First-principles data

* Al₂YCu₃O₆ [C2/m]: DFT (PBEsol) (remark: doubtful: the cell and its end members may not have kept one structure) ΔE_mix vs. R3̄m CuAlO₂ and R3̄m CuYO₂ 75.11 meV atom⁻¹